r2SCAN ΔSCF on r2SCAN+rVV10 geometries predicts that a surface Ti atom (bonded to 8 Si, and to Cl of the adsorbate; level with the adsorbate-free surface's top heavy atom; one of 2 alike) beside intact adsorbed SiHCl3 on bare TiSi₂ (001) substrate (C54 phase) (coverage 0.64 per nm²) (remark: its lab check passed, but had no case like this; the thin slab distorts; the surface is metastable, as it has a lower form; its calibration, in a metal, may not carry over; at best metastable, as a reacted form is lower) has a Ti 2p3/2 core-level binding energy relative to EF (calibrated against one experimental peak) of 453.85 eV.
PBEsol ΔSCF on r2SCAN+rVV10 geometries predicts that a surface Ti atom (bonded to 5 N, and to O of the adsorbate; 0.1 Å below the adsorbate-free surface's top heavy atom; one of 4 alike) beside intact adsorbed Hf(OMe)4 on bare TiN (100) substrate (coverage 0.86 per nm²) (remark: its lab check passed, but had no case like this; its calibration, in a metal, may not carry over) has a Ti 2p3/2 core-level binding energy relative to EF (calibrated against one experimental peak) of 454.82 eV.